DFT results

We ran r2SCAN meta-GGA on the V_{Ga}–N_{O} complex in monoclinic Ga2O3 (CN(Ga site) = 4 O at 1.84 Å on average, CN(O site) = 3 Ga at 1.87 Å on average, total moment 1 μ_B in the -1 charge state and 0 μ_B in the -2 charge state, using the metastable structure of the -1 charge state) (remark: one charge is never the lowest (negative U); the host also self-traps holes; from an extrapolated curve; such barriers missed their lab check, and real ones can be far lower) and found that its classical capture barrier from the configuration-coordinate curves (hole capture at charge -2) is 0.02 eV and its Marcus capture barrier (hole capture at charge -2) is 0.00 eV. When the Sc_{Ga}–P_{N} complex in wurtzite GaN (total spin moment of 1 μB in the +1 charge state and 0 μB in the 0 charge state) is calculated with r2SCAN meta-GGA (remark: the pair isn't bound at some charges; one charge would lose its carrier to a band; from an extrapolated curve; such barriers missed their lab check, and real ones can be far lower), the classical capture barrier from the configuration-coordinate curves (electron capture at charge +1) is 2.27 eV and the Marcus capture barrier (hole capture at charge 0) is 0.08 eV. We ran DD-r2SCAN on the V_{O}–Ge_{Al} complex in α-Al2O3 (total spin moment of 0 μB in the -1 charge state and 1 μB in the -2 charge state) (remark: a lower electronic state was found; one vibration describes it poorly; from an extrapolated curve; such barriers missed their lab check, and real ones can be far lower) and found that its classical capture barrier from the configuration-coordinate curves (electron capture at charge -1) is 0.02 eV.